PBE run on ordered Mg₀.₅Cd₀.₅O in P4/mmm, no. 123, (110) face, 11.5 Å film finished: ionization potential (IP) = 4.2 eV
HSE06@PBE run on α-cristobalite SiO₂, (100) face, 7.6 Å film finished: ionization potential (IP) = 9.4 eV; vs lab value: SiO2 (amorphous): ionisation energy 9.4 eV
PBE+D3(BJ) run on RbGeCl₃ in P2₁/m, no. 11, (100) face, 16.4 Å film finished: ionization potential (IP) = 5.7 eV
PW91 run on Nb₂O₅ in Pmmn, no. 59, (010) face, 12.9 Å film finished: ionization potential (IP) = 5.9 eV; vs lab value: Nb2O5 (phase not stated): ionisation energy 7.79 eV
vdW-DF2 run on LiGaSe2 in I-42d, (110) surface, 4.2 Å film finished: ionization potential (IP) = 6.1 eV
WC run on ordered ZnS₀.₅Se₀.₅ in R3m, no. 160, (112̄0) face, 5.9 Å film finished: ionization potential (IP) = 5.9 eV
LAK run on PbCdSeTe in R3m, no. 160, (112̄0) face, 8.7 Å film finished: ionization potential (IP) = 5.3 eV
HSE06@PBE run on Pb₂Be₂MgS₅ in C2/m, no. 12, (100) face, 6.4 Å film finished: ionization potential (IP) = 5.8 eV
r2SCAN run on InGaBAs₃ in P3m1, no. 156, (112̄0) face, 7.9 Å film finished: ionization potential (IP) = 5.0 eV
PBE0@PBE run on Ruddlesden-Popper Ba2PbO4 in I4/mmm, (001) surface, 6.6 Å film finished: ionization potential (IP) = 5.1 eV
PW91 run on Pb₂P₂S₇ in C2, no. 5, (001) face, 14.6 Å film finished: ionization potential (IP) = 5.8 eV
PBEsol run on Ga₂Al₃P₂As₃ in R3m, no. 160, (112̄0) face, 4.0 Å film finished: ionization potential (IP) = 5.6 eV